Simulation summary

In₂Ni₄MnLu (#166), +1.6% biaxial strain in the (0001) plane, other dimensions held by PET-OMat-S (machine-learned potential) -> E_strain 6.583 meV atom⁻¹, avg. in-plane stress (+ = tension) 4.169 GPa
molybdenum(IV) sulfide, sheet, +2% uniaxial strain along a shortest lattice vector by PET-OMAD-S (machine-learned potential) -> E_strain 3.953 meV atom⁻¹, uniaxial stress (tension positive) 2.240 N/m
B₈N₇P (#8), -1.6% uniaxial strain along [100] by DFT-PBE -> E_strain 4.331 meV atom⁻¹, longitudinal stress in uniaxial tension (+) or compression (−) -12.90 GPa
IrRuCr₆N₂ (#123), +1% biaxial strain in the (001) plane by MACE-MPA-0 (machine-learned potential) -> E_strain 3.112 meV atom⁻¹, avg. in-plane stress (+ = tension) 4.457 GPa